DFT results

PBEsol predicts that tetragonal CoFe₂Ni (space group P4/mmm, #123) (-1% equibiaxial strain in (001)) has an out-of-plane strain ε⊥ for the (001) orientation of 1.694 %.